First-principles data

Calculations on the gas-phase dissociative electron attachment e⁻ + GeMe2(NMe2) → GeMe2 + NMe2⁻ with r2SCAN-D4//ωB97X-D3(BJ) (remark: not checked against measurements; a structure keeps a stray imaginary mode) yield a thermochemical onset at 0 K of 1.63 eV. Calculations on the gas-phase dissociative ionization e⁻ + SiMe3(OEt) → SiMe3⁺ + OEt + 2 e⁻ with r2SCAN-D4//ωB97X-D3(BJ) (remark: not checked against measurements; a structure keeps a stray imaginary mode) yield a thermochemical onset at 0 K of 10.98 eV. With ωB97M-V//ωB97X-D3(BJ), we obtain for the gas-phase dissociative electron attachment e⁻ + BMe2(StBu) → BMe2⁻ + StBu (remark: not checked against measurements) a thermochemical onset at 0 K of 4.49 eV. Calculations on the gas-phase ion-pair formation e⁻ + MeSH → SMe⁺ + H⁻ + e⁻ (parent molecule: methanethiol) with ωB97M-V//ωB97X-D3(BJ) (remark: not checked against measurements) yield a thermochemical onset at 0 K of 12.09 eV. With PBE0-D3(BJ)//ωB97X-D3(BJ), we obtain for the gas-phase dissociative ionization e⁻ + Rh(acac)(CO) → Rh(CO)⁺ + acac + 2 e⁻ (acac: acetylacetonato) (remark: not checked against measurements) a thermochemical onset at 0 K of 11.21 eV. With B2GP-PLYP-D3(BJ)//ωB97X-D3(BJ), we obtain for the gas-phase ion-pair formation e⁻ + TiF4(thf) → TiF4⁻ + THF⁺ + e⁻ (thf: tetrahydrofuran) (remark: not checked against measurements) a thermochemical onset at 0 K of 8.48 eV. With CCSD(T)//ωB97X-D3(BJ), we obtain for the gas-phase electron-impact dissociative ionization e + VH2 → VH⁺ + H + 2e (remark: not checked against measurements) a thermochemical onset at 0 K of 9.50 eV. Calculations on the gas-phase dissociative ionization e⁻ + ZrCl2(NMe2) → ZrCl2⁺ + NMe2 + 2 e⁻ with PBE0-D3(BJ)//ωB97X-D3(BJ) (remark: not checked against measurements) yield a thermochemical onset at 0 K of 11.24 eV.